Calculated properties

monoclinic MoSnSSe3 [Pm, No. 6]
functional: r2SCAN+rVV10
cell volume per atom: 23.6 Å³ per atom

triclinic AlInAg2SSe3 [P1, No. 1]
functional: PET-OMAD-S (machine-learned potential)
cell volume per atom: 24.7 Å³ per atom